DFT results

HSE06 on r2SCAN geometries predicts that a Zn atom (bonded to 4 O; 2.42 Å from the defect) at interstitial H (charge +1; as a hydroxyl; nearest metals Zn at 2.4 Å, Zn at 2.5 Å, Zn at 2.6 Å, In at 2.7 Å and Zn at 2.9 Å) in InGaZnO4 (amorphous) (remark: such values missed their lab check; a learned potential made the glass; includes a lasting rearrangement of the glass) has a quadrupole coupling C_Q of ⁶⁷Zn of -19.2 MHz.
LAK on r2SCAN geometries predicts that a Zn atom (bonded to 4 O; 3.48 Å from the defect) at an O vacancy (charge 0; the missing O was bonded to 2 In and 1 Ga; nearest metals Ga at 1.5 Å, In at 1.8 Å, Zn at 3.2 Å, In at 3.3 Å and Zn at 3.4 Å) in amorphous In-Ga-Zn-O (In:Ga:Zn = 5:1:6) (remark: such values missed their lab check; a learned potential made the glass; includes a lasting rearrangement of the glass) has a quadrupole coupling C_Q of ⁶⁷Zn of -20.7 MHz.
r²SCAN predicts that a Zn atom (bonded to 4 O at 1.89 to 2.07 Å) in Ga-Zn-O in the amorphous phase (Ga:Zn at. ratio 1:2) (quenched sample no. 2, free of defects) (remark: such values missed their lab check; a learned potential made the glass; the sign means little, as η is near 1) has a quadrupole coupling C_Q of ⁶⁷Zn of 21.9 MHz and a field-gradient asymmetry η of 0.94.
HSE06 on r2SCAN geometries predicts that a Zn atom (bonded to 4 O; 3.60 Å from the defect) (the higher in coupling of 2 such) at an O vacancy (charge +2; the missing O was bonded to 2 In and 1 Zn; nearest metals In at 2.2 Å, In at 2.5 Å, Zn at 2.7 Å, Ga at 3.4 Å and Ga at 3.5 Å) in amorphous In-Ga-Zn oxide (In:Ga:Zn = 1:3:2) (remark: such values missed their lab check; a learned potential made the glass; includes a lasting rearrangement of the glass) has a quadrupole coupling C_Q of ⁶⁷Zn of 29.0 MHz.